Computed values

At the r2SCAN+rVV10, Reuss's bound at 300 K level, Cu1 In2 P1 S2 (I-4m2) shows a Reuss bulk modulus at 300 K by r2SCAN with dispersion forces of 71.5 GPa. According to r2SCAN+rVV10, Reuss's bound at 300 K, intermetallic LaLuAl4 (F-43m) has a Reuss bulk modulus at 300 K by r2SCAN with dispersion forces of 76.0 GPa.